Calculated properties

diamond cubic Si, Mn interstitial adjacent to substitutional Au, charge -1, spin 5/2, about C3v symmetry, nucleus: Si with 4 Si at 2.36 Å, 4.51 Å from the atom with the most spin, mean of 3 alike / HSE06 (remark: sensitive to the k-mesh; the isotropic part lacks core polarization) / ²⁹Si isotropic hyperfine coupling constant -1.75 MHz / ²⁹Si anisotropic HFCC A<sub>aniso</sub> (A∥ = A<sub>iso</sub> + 2A_aniso) -0.21 MHz
GeS<sub>2</sub> in the amorphous state, one triplet O2 molecule, at rest in the lowest-energy site of one cell, centered 3.74 Å from the nearest atom of the pristine glass, shortest contact O–S 3.37 Å / r²SCAN+rVV10 (remark: a learned potential made the glass; the search can miss sites where the gas takes an electron or reacts) / net molecular charge (Bader) -0.02 e / molecular spin moment ratio μ<sub>mol</sub>/μ<sub>free</sub> 0.99 / molecular bond distance d<sub>mol</sub> 1.226 Å / maximum atomic displacement of the glass 0.02 Å / strain energy of the glass network 0.00 eV
Si-decorated Σ27 (115)[1-10] STGB in face-centered cubic Cu, substitutional at Cu site, 3.01 solute atoms/nm² / r2SCAN (remark: may depend on the cell's size) / nearest-neighbor Si-Cu distance (shortest) 2.37 Å / shortest Si-Si contact 2.53 Å / Q<sub>Bader</sub> of solute Si 0.12 e / grain boundary expansion relative to the clean boundary, measured along the boundary normal 0.02 Å
H-covered AlN(0001)-(2×2) surface with N adatoms, reaction Ga(C2H5)3(g) + H* → Ga(C2H5)2* + C2H6(g) (exchange with a surface group; the molecule's C atom bonds to the surface group's H atom, and the rest of the molecule stays on the surface) at a surface N adatom, slab model with a 1.00 nm² lateral cell / r²SCAN+rVV10 (remark: the saddle covers only a later part of the step) / zero-point correction to the activation barrier, from the start of the path -0.11 eV / zero-point correction to E<sub>TS</sub>, with the separated reactants as the zero of energy -0.08 eV
a-InGaZnO<sub>4</sub> at a low density of 4.75 g/cm³, O atom (neighbours Ga at 1.86 Å (which has 4 O), Ga at 1.87 Å (3 O), Ga at 1.94 Å (4 O); 3.0 Å from the defect) at an O vacancy with two H 3.0 Å away (charge +1; as H2; the missing O was bonded to 1 Ga and 2 Zn; the metals nearest to the vacant site are Ga at 1.8 Å, Zn at 2.6 Å, Zn at 2.8 Å, In at 3.1 Å and Ga at 3.7 Å) / LAK on r²SCAN geometries (remark: a learned potential made the glass; the structure isn't a minimum in HSE06; this form is never the stable one in HSE06) / site-projected s spin magnetisation (PAW sphere) 0.005 electrons / p-orbital spin population in the atom's PAW sphere 0.059 electrons
freestanding (011)-oriented HfO<sub>2</sub> thin film 12 cation layers thick, cut from the ferroelectric orthorhombic Pca2_1 phase, polar c axis, 1 O²⁻ moved from the negative face to the positive face per 1×2 surface supercell of 74 Å² / r²SCAN+rVV10 (remark: not checked against measurements; the bare film is only metastable) / reaction energy per pair of charges placed on the surfaces, relative to the clean slab (negative if favourable) -3.017 eV / IP − IP_bare (each from the bulk valence band edge and averaged over both faces) 0.02 eV
a free-standing (110) film of 6 cation layers cut from rutile (P42/mnm) TiO2, 2×1 cell, bare, doped with 1 Ge for Ti per 38 Å² cell, dopants in the middle layers / one-shot HSE06 on r²SCAN+rVV10 orbitals and geometries (remark: not checked against measurements) / solution energy (taking up rutile GeO2 and giving off rutile TiO2) 0.350 eV per Ge
α-cristobalite SiO<sub>2</sub>(101) with 4.9 Q³ silanols/nm², surface O atom (bonded to Si, and to Mg of the adsorbate; 0.3 Å below the adsorbate-free surface's top heavy atom) beside the adsorbed product of the step O-Mg(EtCp)* + O3 → O-Mg(EtCpO3)* (earlier: Mg(EtCp)2 binds at O-H and loses EtCp as EtCpH), adsorbate coverage of 0.61 per nm² / r²SCAN ΔSCF on r²SCAN+rVV10 geometries (remark: its lab check passed, but had no case like this; the product may have lower forms) / O 1s core ionization energy (relative to the vacuum level of the surface with no adsorbate, calibrated using one experimental peak) 535.77 eV / E<sub>B</sub>(O 1s) − E<sub>B</sub>(substrate O 1s) -2.21 eV / O 1s XPS shift due to initial-state effects, measured from the substrate's own peak -1.87 eV / final-state (screening) contribution to the O 1s binding energy shift from the substrate line -0.34 eV
aqueous oxidation of the Si-As bond of SiH2(OH)-AsH2 (a cluster model of arsenic-doped silicon) by H2O2 with HF, multi-step oxidation pathway, 3 extra explicit waters, 1 mol L⁻¹ pre-associated etchant / PBE0-D3(BJ)/SMD//B3LYP-D4 (remark: this method missed its lab check; the change with temperature is unreliable) / log10 of the Eyring rate constant per bond (s⁻¹) at 80 °C and 1 M preassociated etchant 1.1
luzonite-type Ga<sub>3</sub>AlAs<sub>4</sub>, substitutional Te on the As site, ordered alloy, chemical potentials referenced to the elemental phases / rev-vdW-DF2 with HSE06 band edges (remark: not checked against measurements) / E<sub>form</sub> (E<sub>F</sub> at midgap) 0.60 eV / most stable charge state with the Fermi level at midgap 1 e
reaction Ir(EtCp)(chd)* + H* → Ir(chd)* + EtCpH* on Ir(100), EtCpH: 1-ethylcyclopentadiene, chd: 1,3-cyclohexadiene / r²SCAN+rVV10//rev-vdW-DF2 (remark: this method puts whole depositions too far uphill; an adsorbed state has a lower form, perhaps behind a barrier) / reaction energy E<sub>rxn</sub>, non-interacting separate adsorbates -3.65 eV
intermediate in the aqueous cleavage of the Ge-Si bond of GeH2-Si on an edge of a ten-atom cage cut from silicon and capped with H, as on a (100) face, with Si elsewhere (a cluster model of SiGe) by water, 3 further explicit waters, in pure water, direct path with no adduct; at this point: with the bond broken and a new group on the center / ωB97M-V/SMD//B3LYP-D4 / IAO net charge q(Ge) of the central atom 0.66 e / partial charge on the leaving silicon from intrinsic atomic orbital analysis -0.35 e / Wiberg index of the Ge–O bond just formed 0.60